{"compound": "Y on BAs(110)", "method": "r2SCAN", "specific interfacial energy [J m-2]": -2.73}
{"compound": "Pt2Ge/indium arsenide (100)", "method": "r2SCAN", "specific interfacial energy [J m-2]": 0.449}
{"compound": "palladium silicide/cadmium selenide (10-10)", "method": "r2SCAN", "specific interfacial energy [J m-2]": 0.998}
{"compound": "HfB2 on InAlAs2(001)", "method": "r2SCAN", "specific interfacial energy [J m-2]": 2.05}